Simulation summary

compound & symmetry & system & method & result \\
\hline
Al$_2$S$_2$Si & R-3m & - & the study of doping limits (r2SCAN+rVV10, against HSE06's band edges) & p-type doping limit above the valence-band top -0.74 eV; n-type doping limit below the conduction-band bottom -0.57 eV \\
AgO$_8$P$_3$ & P-1 & - & r2SCAN+rVV10 & density 3.64 g/cm³; energy above competing phases 16 meV/atom; cohesive energy 5.00 eV/atom \\
LaO$_7$TaY$_2$ & Cmcm & - & DFT-HSE06 & volume 13.6 Å³/atom \\
AgBa$_2$F$_2$Hg$_2$RbS$_2$Se$_2$(131) slab & C2/m & - & DFT-r2SCAN & surface energy 0.34 J/m2 \\
NdMgNi4 & F-43m & (210) surface & DFT-r2SCAN & surface energy 1.74 J/m2 \\
Y3CuSb3 & P3m1 & - & DFT-r2SCAN & magnetic moment 0.00 μB/atom \\
germanium(IV) selenide & P-3m1 & - & r2SCAN+rVV10 & magnetic moment 0.00 μB/atom \\
CuS$_6$Sc$_7$ & R-3 & - & DFT-r2SCAN & density 3.79 g/cm³; energy above competing phases 15 meV/atom; cohesive energy 5.40 eV/atom; states at Fermi level 0.38 per eV per atom \\